DFT results

| compound | case | theory | remark | ionization energy [eV] |
|---|---|---|---|---|
| Re₂Se₃S | sheet, +1.5% biaxial strain in its plane | PBE | doubtful | 5.4 |
| Hf₂ZrS₂Se₄ | sheet, +2.25% uniaxial strain in its plane, at right angles to a shortest lattice vector | optB86b-vdW | - | 5.9 |
| WSeTe | sheet | r2SCAN | - | 5.0 |
| In₅GaTe₆ | sheet | optB86b-vdW | - | 5.5 |
| In₃GaTe₄ | sheet, +4.5% biaxial strain in its plane | TPSS | - | 5.3 |
| Sb2S3 | sheet, +2.4% uniaxial strain along a shortest lattice vector | HSE06@PBE | - | 6.1 |
| SnSe | sheet | revPBE | - | 4.0 |
| PtMoSe₃Te | sheet | HSE06@PBE | doubtful | 5.6 |
| BiSbSeTe₂ | sheet | PBE+D3(BJ) | - | 5.1 |
| As₄Se₃S₃ | sheet, -1% uniaxial strain along a shortest lattice vector | PBE | doubtful | 5.6 |
| PbCl2 | sheet | WC | - | 7.2 |
| SnPS₃ | sheet | SCAN | - | 6.0 |